NbOI2-type NbOCl2 monolayer, at +2% strain along the metal-oxygen chain axis with the other axis held, relaxed from a polar start by HSE06 on r2SCAN+rVV10 geometries (remark: not checked against measurements) => calculated band gap 2.05 eV
WCl3 (tungsten trichloride) (space group R-3) by RPBE//rev-vdW-DF2 (remark: has imaginary modes; open d shells are described poorly without a U; on a k-mesh that can miss the band edges) => calculated band gap 0.00 eV
anatase TiO2 with 1 In for Ti and 1 Ta for Ti in 8 formula units, lowest arrangement found, stress-free, space group P-42m by DD-PBE0 on r2SCAN+rVV10 geometries (remark: not checked against measurements; its symmetry isn't settled) => calculated band gap 3.55 eV
180° domain wall on the (010) plane of Pca2_1 HfO2, with the tetragonal pattern reversed and the polar layers in register, which is locally Pbca, strained across the polar axis by 0% along a and +3% along b by HSE06 on r2SCAN+rVV10 geometries (remark: not checked against measurements) => calculated band gap (of a single domain, on the supercell's k-mesh) 6.04 eV, calculated band gap (with the walls, on the supercell's k-mesh) 5.91 eV, upward shift of the valence band top from its single-domain position 0.00 eV, conduction-band edge shift relative to a single domain -0.14 eV
α-PbO2-type polymorph of TiO2 with 2 substitutional Er (Ti site) and 1 O vacancy per 8 TiO2 units, lowest arrangement found, stress-free, space group P1 by HSE06 on r2SCAN+rVV10 geometries (remark: not checked against measurements; the α-PbO2-type cell is probably only metastable; the α-PbO2-type cell is partly reconstructed; the α-PbO2-type cell's phonons weren't tested; 4f levels left out) => calculated band gap 4.47 eV
layered hexagonal ZnO doped with 50 cat% Mg, held flat, clamped to the wurtzite phase's (0001) plane at +1% biaxial strain, one quasi-random Zn24Mg24O48 cell by DFT-LDA (remark: the same calculation in HSE06 missed its lab check) => calculated band gap (counting any defect levels) 2.25 eV
AlN with the flat-layer hexagonal structure, held unbuckled, clamped to the wurtzite phase's (0001) plane at -3% biaxial strain by HSE06 on r2SCAN+rVV10 geometries (remark: this method missed its lab check) => calculated band gap 5.17 eV
polar orthorhombic (Pca21) HfO2 with Sn on 6.25% of the cation sites and uncompensated vacancies on 1.56% of the O sites, stress-free, one quasi-random Hf30Sn2O63 cell by HSE06 hybrid DFT (remark: not checked against measurements) => calculated band gap (counting any defect levels) 3.76 eV
polar o-HfO2 with 9.38% of the cations replaced by Sr and 4.69% of the O sites left vacant as compensation, stress-free, one quasi-random Hf29Sr3O61 cell by r2SCAN meta-GGA (remark: not checked against measurements; the polar phase is strongly distorted) => calculated band gap (counting any defect levels) 4.46 eV
TiO2:Sn (rutile, 7 Sn_Ti in 8 f.u.), one quasi-random cell, stress-free, space group Immm by DD-PBE0 on r2SCAN+rVV10 geometries (remark: not checked against measurements) => calculated band gap 3.74 eV
polar orthorhombic (Pca21) ZrO2 with La on 6.25% of the cation sites and compensating vacancies on 1.56% of the O sites, stress-free, one quasi-random Zr30La2O63 cell by r2SCAN meta-GGA (remark: not checked against measurements) => calculated band gap (counting any defect levels) 3.88 eV
vacancy-compensated Al-doped HfO2 (monoclinic, P21/c) with 6.25% Al on cation sites and 1.56% vacancies on O sites, clamped to the polar phase's (001) plane at +2% biaxial strain, in its own lowest orientation, one quasi-random Hf30Al2O63 cell by HSE06 on r2SCAN+rVV10 geometries (remark: not checked against measurements) => calculated band gap (counting any defect levels) 5.69 eV
wurtzite AlN with Zn on 12.5% of the cation sites and Ge on 12.5% of the cation sites, stress-free, one quasi-random Al36Zn6Ge6N48 cell by HSE06 hybrid DFT (remark: this method missed its lab check) => calculated band gap (counting any defect levels) 3.45 eV
monoclinic (P21/c) ZrO2 with Al on 6.25% of the cation sites, Si on 3.12% of the cation sites and compensating vacancies on 1.56% of the O sites, stress-free, one quasi-random Zr29Al2SiO63 cell by HSE06 hybrid DFT (remark: not checked against measurements) => calculated band gap (counting any defect levels) 5.47 eV
layered hexagonal Al0.75Sc0.25N doped with 8.33 cat% Ga, held flat, clamped to the wurtzite phase's (0001) plane at +1% biaxial strain, one quasi-random Al32Sc12Ga4N48 cell by HSE06 on r2SCAN+rVV10 geometries (remark: this method missed its lab check) => calculated band gap (counting any defect levels) 2.92 eV
tetragonal Hf0.5Zr0.5O2 (P42/nmc) whose cation sites are 6.25% Al and 6.25% Y and whose O sites are 3.12% vacant for charge compensation, stress-free, one quasi-random Hf14Zr14Al2Y2O62 cell by DFT (PBEsol) (remark: not checked against measurements; the tetragonal cell is distorted, and is tetragonal only on average) => calculated band gap (counting any defect levels) 3.97 eV